Task: estimate the r²SCAN+rVV10 result for Al9Sb7Te3 [Imm2].
Answer: shear modulus 23 GPa and Young's modulus 58 GPa

Task: estimate the r²SCAN+U result for trigonal W5TeO18 [P-3].
Answer: computed band gap 2.13 eV

Task: estimate the Boltzmann equation in r²SCAN+rVV10 result for BeGa2GeP4 [I-42m] (temperature: 300).
Answer: mean lattice thermal conductivity in r2SCAN with dispersion forces at 300 K 49.8 W/(m K), lattice thermal conductivity in its worst direction at 300 K by the Boltzmann equation in r2SCAN 47.38 W/(m K), ratio of the best direction's lattice thermal conductivity to the worst's at 300 K by the Boltzmann equation in r2SCAN 1.08, mean width of the phonons, as a share of their frequency, at 300 K by the Boltzmann equation in r2SCAN 0.31 % and share of the lattice thermal conductivity that is tunnelling between modes at 300 K by the Boltzmann equation in r2SCAN 0.14 %

Q: What does r²SCAN give for rhombohedral V3GaCoSe8 [R3m]?
A: The largest atomic moment is 2.16 μB, the magnetisation is 0.00 T and the lead of parallel spins over the best other order is -11 meV per magnetic atom.

Task: estimate the perturbation theory (r²SCAN) result for cubic RhTiLiSi [F-43m] (temperature: 900, bands: hse06, carriers: holes, doping: 19).
Answer: electronic permittivity, as AMSET was given it 17.8

Q: What does r²SCAN give for monoclinic Y2Gd2O4TeF2 [P2_1/c]?
A: The volume is 16.7 Å³ per atom.

Task: estimate the r²SCAN result for Ni5Si2B [I4/mcm].
Answer: formation energy -0.44 eV per atom

Task: estimate the r²SCAN result for trigonal BiGeTe4 [P-3m1].
Answer: computed band gap 0.74 eV

Task: estimate the r²SCAN+U result for cubic FeMg3O4 [Pm-3m].
Answer: volume 9.6 Å³ per atom

Measurements on Cr3Te4 (monoclinic, C2/m) find a saturation moment per atom of 0.986 μB.
Task: estimate the r²SCAN result for cubic Cr3Te4 [Pm-3m].
Answer: magnetic moment 1.43 μB per atom

Q: What does r²SCAN give for NaBiS2 [R-3m]?
A: The volume is 23.9 Å³ per atom.

Task: estimate the r²SCAN+rVV10 result for rhombohedral RhNi3LiCs2Te6 [R-3m].
Answer: formation energy -0.57 eV per atom

Q: What does r²SCAN give for rhombohedral BiGa4Sb3 [R3m]?
A: The shear modulus is 32 GPa and the Young's modulus is 79 GPa.

Q: What does Meep, on r²SCAN give for tetragonal SnGa4Sb3 [I-42m]?
A: The wire-grid extinction ratio at 365 nm is 53.3 dB and the wire-grid transmittance at 365 nm is 59 %.

Task: estimate the r²SCAN result for rhombohedral Be2Ni3Si2 [R3m].
Answer: volume 10.5 Å³ per atom

Q: What does r²SCAN give for cubic PtLi2Si [F-43m]?
A: The bulk modulus is 110 GPa.

Task: estimate the r²SCAN, with independent particles result for rhombohedral Th4Al6La3CaSi6O10 [R3m].
Answer: film's extinction coefficient k at 365 nm 2.04 and film's refractive index n at 365 nm 3.16

Q: What does r²SCAN with the gap of HSE06, with independent particles give for monoclinic Be2Zn3Te5 [C2]?
A: The film's extinction coefficient k at 633 nm is 0.00 and the film's refractive index n at 633 nm is 2.87.

Q: What does HSE06 give for PtGe2O5 [Pnma]?
A: The computed band gap is 2.72 eV.

Q: What does HSE06 give for BeInAsTe [R3m]?
A: The computed least direct gap is 0.60 eV.

Task: estimate the r²SCAN+rVV10 result for hexagonal AlTi2O [P6_3/mmc].
Answer: density 4.53 g/cm³, energy above competing phases 63 meV/atom, cohesive energy 5.74 eV/atom and states at Fermi level 0.59 per eV per atom

Q: What does HSE06 with spin-orbit coupling give for orthorhombic N2O [Pnma]?
A: The spin splitting at the conduction edge in HSE06 is 0.000 meV, the band gap with spin-orbit coupling in HSE06 is 7.60 eV, the spin splitting at the valence edge in HSE06 is 0.000 meV, the linear coefficient of the valence edge's spin splitting in HSE06 is 0.00 eV Å, the linear coefficient of the conduction edge's spin splitting in HSE06 is 0.00 eV Å and the excess of the least direct gap over the band gap with spin-orbit coupling in HSE06 is 0.04 eV.

Q: What does PBEsol, with independent particles give for hexagonal SnIr2LiGe2 [P6_3/mmc] (gap: HSE06)?
A: The thickness for an optical density of 3 at 193 nm is 41 nm, the film's refractive index n at 193 nm is 1.93 and the film's extinction coefficient k at 193 nm is 2.57.

Task: estimate the r²SCAN+rVV10 result for TlIn4 [I4/m].
Answer: computed band gap 0.00 eV

Task: estimate the r²SCAN result for tetragonal SiC2 [P4_2/mmc].
Answer: formation energy 0.39 eV per atom

Task: estimate the HSE06 result for triclinic Zn7Be2As6 [P-1].
Answer: computed band gap 0.99 eV

Task: estimate the r²SCAN result for LiCa2Al [Fm-3m].
Answer: formation energy -0.17 eV per atom

Q: What does strained cells' stresses (r²SCAN) give for tetragonal MgAg2GeTe4 [I-4]?
A: The longitudinal modulus, as AMSET was given it is 60 GPa.

Task: estimate the r²SCAN result for monoclinic V2TaP6 [C2/m].
Answer: magnetic moment 0.00 μB per atom

Q: What does r²SCAN+rVV10 give for triclinic OsN3F2 [P-1]?
A: The volume is 15.0 Å³ per atom.

Q: What does r²SCAN give for tetragonal PtNiS2 [P4_2/m]?
A: The lattice thermal conductivity along a at 300 K by the Boltzmann equation in r2SCAN is 21.55 W/(m K), the lattice thermal conductivity along b at 300 K by the Boltzmann equation in r2SCAN is 21.55 W/(m K), the lattice thermal conductivity along c at 300 K by the Boltzmann equation in r2SCAN is 27.18 W/(m K), the free path beyond which half of the heat is carried at 300 K by the Boltzmann equation in r2SCAN is 195.0 nm, the mean lattice thermal conductivity with one isotope of each element at 300 K by the Boltzmann equation in r2SCAN is 24.10 W/(m K) and the share of the heat-carrying phonons' scattering that is by four-phonon collisions at 300 K by the Boltzmann equation in r2SCAN is 9.0 %.

Task: estimate the r²SCAN result for the (001) triclinic WO3 surface [P-1].
Answer: surface energy 0.46 J/m²